strontium zirconium tantalum oxide (Sr₂ZrTaO₆) (space group P4/mmm); r²SCAN+rVV10 (remark: doubtful: it includes the strain energy of another functional's geometry); ΔHf -3.4 eV per atom